WV3Se7Te [P3m1]
functional: PBE+D3(BJ)
density: 7.046 g/cm³
mean distance to the nearest neighbour: 2.509 Å
lattice constant a: 3.314 Å
lattice constant c: 25.20 Å
mean distance from the V site to its 6 nearest neighbours: 2.512 Å